perturbation theory (r2SCAN) predicts that hexagonal antiperovskite BiBa3N has an electronic permittivity, as AMSET was given it of 9.7. perturbation theory (r2SCAN) predicts that tetragonal Li2InAlTe4 (lithium indium aluminum telluride) (I-4) has an electronic permittivity, as AMSET was given it of 6.1.